Computed values

[TASK] N replacing O, with added H, close to the interface of the a-SiO₂/a-InGaZnO₄ heterostructure, model no. 2, within non-crystalline InGaZnO₄, 3.5 Å from interface no. 2 (remark: one site in one model; shallow levels aren't counted; the passivant doesn't stay bonded at the defect; includes a wider rearrangement of the stack; a charge that is stable in HSE06 wasn't tried in r2SCAN; its depth differs with its charge): stable charge state at the VBM of amorphous InGaZnO₄ = 4 e, q at E_F = E_CBM of amorphous InGaZnO₄ = 0.00 e
[HISS] oxygen interstitial close to the amorphous HfO₂/amorphous InGaZnO₄ interface, depth of 4.5 Å in amorphous InGaZnO₄ from interface 2, 2 O neighbor(s) in charge state +2, 1 In and 2 Zn neighbor(s) in charge state -2 (remark: one site in one model; shallow levels aren't counted; the defect moves or rebonds away from this site; its depth differs with its charge): stable charge state at the VBM of amorphous InGaZnO₄ = 2 e, q at E_F = E_CBM of amorphous InGaZnO₄ = -2 e
[DFT (r2SCAN)] an O vacancy with added N near the interface of amorphous Al2O3 on amorphous InGaZnO4, 1.5 Å into the amorphous InGaZnO4 from interface 1 (remark: one site in one model; shallow levels aren't counted; the passivant doesn't stay bonded at the defect; the defect moves or rebonds away from this site; a nearby site is lower; a lower state of another sort isn't counted; includes a wider rearrangement of the stack; a more oxidized form may be more stable; its depth differs with its charge): stable charge state at the VBM of amorphous InGaZnO₄ = 5 e